{"compound": "bare Ru(0001)", "system": "reaction Ru(EtCp)2 → C14H17Ru* + H* (by C-H scission; Ru(EtCp)2 = bis(ethylcyclopentadienyl)ruthenium) at a full inhibitor layer of pivalic acid (bound by tBuCOOH → C5H9O2* + ½ H2; 3.8 per nm²), 1.57 nm² cell", "method": "rev-vdW-DF2//r2SCAN+rVV10", "remark": "not checked against measurements; the inhibitors move aside, over an unknown barrier", "reaction energy with the products still adsorbed, referenced to the separated reactants [eV]": 0.30}
{"compound": "the reaction PFO* → PO* + F* on Mo(110)", "method": "RPBE//rev-vdW-DF2", "remark": "not checked against measurements", "reaction energy E_rxn, non-interacting separate adsorbates [eV]": -0.54}
{"compound": "α-cristobalite SiO2(101) with 4.9 single silanols per nm²", "system": "reaction O-Ta(NMe2)4* + H → O-Ta(NMe2)3* + HNMe2 (ligand's removal by a hydrogen atom; following O-H* + Ta(NMe2)5 → O-Ta(NMe2)4* + HNMe2; the grafted Ta is bonded to one O of the surface), 1.63 nm² cell", "method": "RPBE//r2SCAN+rVV10", "remark": "not checked against measurements", "overall reaction energy at the best site found, separated reactants to separated products [eV]": -2.03}
{"compound": "reaction Rh(cod)* → Rh(cyclo[CH2CH2CHCHCH2CHCHCH])* + H* on Rh(111) precovered with 4.0 N per nm²", "system": "1.01 nm² cell, cod: 1,5-cyclooctadiene", "method": "r2SCAN+rVV10//rev-vdW-DF2", "remark": "this method puts whole depositions too far uphill; the slab's lower magnetic state isn't used", "reaction energy E_rxn, non-interacting separate adsorbates [eV]": 0.53}
{"compound": "Ir(111) with a terrace Cl density of 1.0 per nm²", "system": "etch step *Ir + *Cl → IrCl(g) (the Ir is an adatom, and takes Cl from the terrace), 1.02 nm² cell", "method": "RPBE//r2SCAN+rVV10", "remark": "not checked against measurements; its electronic state is in doubt; the open-shell product is less sure", "ΔEr for forming the separated products [eV]": 3.45}
{"compound": "bare amorphous InGaZnO4", "system": "reaction Hf(NMe2)3* → Hf(NMe2)2* + NMe2* (further dissociation; following Hf(NMe2)4 → Hf(NMe2)3* + NMe2*; the grafted Hf is bonded to two O of the surface), 1.16 nm² cell", "method": "HSE06-D3(BJ)//r2SCAN+rVV10", "remark": "not checked against measurements; one patch of a glass that a learned potential made; other bonds change too; the initial surface has a lower form", "reaction energy (negative = exothermic) [eV]": 0.14}